DFT results

Calculations on InPO4 [P3121] with GGA-PBEsol (remark: without LO-TO splitting) yield a highest zone-center phonon frequency of 1105 cm-1.